Simulation summary

When a (1 0 0)-oriented surface of MgSiO3 [C2/m, no. 12] (12.3 Å thin film) is calculated with rigid-ion Morse (force field), the surface formation energy is 0.9 J/m^2.